Computed values

Crystal  Space group  System  Method  Remark  Result
monoclinic HfO2  P21/c  N on O's site next to N on O's site, on the O site with 3 Hf neighbours at a mean 2.08 Å and the O site with 3 Hf neighbours at a mean 2.08 Å, net spin 1 μB at charge +3 and 2 μB at charge +2, in a metastable form at charge +3  DFT-HSE06  it has rearranged away from the named sites; the spin is unsure  mass-weighted displacement ΔQ between charge states +3 and +2 2.77 amu^½ Å; maximum displacement of any atom between the q = +3 and q = +2 geometries 0.15 angstrom
diamond cubic Si  Fd-3m  C(Si)–Na(i), spin magnetic moments of 1 and 0 μB in charge states 0 and -1, respectively  DD-r2SCAN  one charge is never the lowest (negative U); the pair isn't bound at some charges  mass-weighted displacement ΔQ between charge states 0 and -1 3.15 amu^½ Å; maximum displacement of any atom between the q = 0 and q = -1 geometries 0.46 angstrom
MgO  Fm-3m  Au(Mg), spin magnetic moments of 2 and 1 μB in charge states +1 and 0, respectively  DD-r2SCAN  the spin is unsure  mass-weighted displacement ΔQ between charge states +1 and 0 1.60 amu^½ Å; maximum displacement of any atom between the q = +1 and q = 0 geometries 0.20 angstrom
corundum (Al2O3)  -  W(i), total magnetization (μB): 0 for q = +6, 1 for q = +5, metastable minimum for q = +5  DD-r2SCAN  the same atoms are lower as another defect; one charge is never the lowest (negative U); an unsure charge correction  mass-weighted displacement ΔQ between charge states +6 and +5 1.12 amu^½ Å; maximum displacement of any atom between the q = +6 and q = +5 geometries 0.07 angstrom
fluorite CaF2  -  H(i), spin magnetic moments of 1 and 0 μB in charge states 0 and -1, respectively  DD-r2SCAN  one charge is never the lowest (negative U)  mass-weighted displacement ΔQ between charge states 0 and -1 2.77 amu^½ Å; maximum displacement of any atom between the q = 0 and q = -1 geometries 0.14 angstrom
HfZrO4  Pc  Mg on Hf's site next to a vacancy of O, on the O site with 2 Hf + 1 Zr neighbours at a mean 2.11 Å, net spin 1 μB at charge -1 and 0 μB at charge -2, in a metastable form at charge -2  HISS  -  mass-weighted displacement ΔQ between charge states -1 and -2 2.55 amu^½ Å; maximum displacement of any atom between the q = -1 and q = -2 geometries 0.16 angstrom
interstitial O near the Si(001)/HfO2 interface  -  0.6 Å into the Si from interface 1, the upper (001) face of Si against HfO2, bonded to 2 Si at charge 0, bonded to 1 Hf + 1 Si at charge -2  DFT-HSE06  one site in one model; one charge is only metastable; not converged with the cell's size; its depth differs with its charge; this method missed its lab check; includes rebonding  mass-weighted displacement ΔQ between charge states 0 and -2 11.2 amu^½ Å
BN  F-43m  Cu on B's site, net spin 2 μB at charge 0 and 1 μB at charge -1, in a metastable form at charge 0  DD-r2SCAN  -  mass-weighted displacement ΔQ between charge states 0 and -1 0.77 amu^½ Å; maximum displacement of any atom between the q = 0 and q = -1 geometries 0.07 angstrom
C  Fd-3m  Nb(C), spin magnetic moments of 1 and 2 μB in charge states 0 and -1, respectively  DFT-r2SCAN  -  mass-weighted displacement ΔQ between charge states 0 and -1 0.28 amu^½ Å; maximum displacement of any atom between the q = 0 and q = -1 geometries 0.02 angstrom
alpha-quartz SiO2  P3221  C on O's site next to interstitial K, net spin 2 μB at charge +1 and 1 μB at charge 0, in a metastable form at charge +1  DD-r2SCAN  -  mass-weighted displacement ΔQ between charge states +1 and 0 8.82 amu^½ Å; maximum displacement of any atom between the q = +1 and q = 0 geometries 1.23 angstrom
rutile (TiO2)  -  V(O), spin magnetic moments of 1 and 2 μB in charge states +1 and 0, respectively  DFT-HSE06  depends on the cell's size  mass-weighted displacement ΔQ between charge states +1 and 0 2.17 amu^½ Å; maximum displacement of any atom between the q = +1 and q = 0 geometries 0.10 angstrom
wurtzite GaN  P63mc  O on N's site next to interstitial H, net spin 1 μB at charge +1 and 0 μB at charge 0, in a metastable form at charge 0  DD-r2SCAN  one charge is never the lowest (negative U); the pair isn't bound at some charges  mass-weighted displacement ΔQ between charge states +1 and 0 2.48 amu^½ Å; maximum displacement of any atom between the q = +1 and q = 0 geometries 0.52 angstrom
4H-SiC  -  Ru(i), spin magnetic moments of 0 and 1 μB in charge states +2 and +1, respectively  DFT-HSE06  -  mass-weighted displacement ΔQ between charge states +2 and +1 0.99 amu^½ Å; maximum displacement of any atom between the q = +2 and q = +1 geometries 0.09 angstrom
hexagonal La2O3  P-3m1  C on O's site, net spin 1 μB at charge +5 and 0 μB at charge +4, in a metastable form at charge +5  DD-r2SCAN  it has rearranged away from the named sites; one charge is never the lowest (negative U); an unsure charge correction  mass-weighted displacement ΔQ between charge states +5 and +4 3.42 amu^½ Å; maximum displacement of any atom between the q = +5 and q = +4 geometries 0.20 angstrom
Ge vacancy near the SiO2/Si0.75Ge0.25(110) interface (Si0.75Ge0.25 strained to Si)  -  4.6 Å deep in Si0.75Ge0.25, measured from interface 2, 4-fold coordinated by Si  DFT-HSE06  one site in one model; the defect moves or rebonds away from this site; this method missed its lab check  mass-weighted displacement ΔQ between charge states +1 and -2 9.2 amu^½ Å
H interstitial defect near the HfO2–GaAs(110) interface  -  5.4 Å into the amorphous HfO2 from interface 1, the upper (110) face of GaAs against HfO2, bonded to 1 O at charge +1, bonded to 2 Hf at charge -1  DFT-HSE06  one site in one model; one charge is only metastable; the H stays a proton, with its electrons on the stack's own atoms; this method missed its lab check; includes rebonding  mass-weighted displacement ΔQ between charge states 0 and -1 12.3 amu^½ Å